Calculated properties

At the PBEsol level, the (100) facet of SrHfO₃ in Pnma (11.6 Å thick film) shows an electron affinity of 2.1 eV.

At the BLYP level, the (110) facet of antifluorite K₂PtCl₆ in Fm-3m (3.4 Å thick film) shows an electron affinity of 4.1 eV.

At the PBEsol level, the (100) surface of orthorhombic ZnGeN2 in Pna21 (8.2 Å film) shows an electron affinity of 4.4 eV.

According to r2SCAN+rVV10, a (11-20) slab of TlBiTe₂ (≈11-Å-thick layer) has an electron affinity of 4.3 eV.